Computed values

Task: estimate the DD-PBE0 on HSE06 geometries result for the point defect Ni_i in GaN (charge +1, spin 1/2, about Cs symmetry, nucleus: Ga with 4 N at 1.94 to 1.95 Å, 3.92 Å from the atom with the most spin, mean of 2 alike).
Answer: quadrupole coupling eQVzz/h of ⁶⁹Ga 11.9 MHz and net spin on the atom (in its Voronoi cell) 0.008 electrons